Simulation summary

| Compound | Case | Functional | Remark | IR band intensity per simulation cell (sum over both field directions parallel to the surface) [km/mol] |
|---|---|---|---|---|
| α-cristobalite SiO2(101) surface with 4.9 single silanol groups per nm² | band of the O-H stretch of weakly hydrogen-bonded OH bonded to Si (the lower in wavenumber of 2 such; one mode per cell) at the reacting site before the step O-H* + Hf(MeCp)2Me(OMe) → O-Hf(MeCp)2Me* + MeOH, 1.6 nm² cell | PBEsol | not checked against measurements; rough, from few k-points | 520 |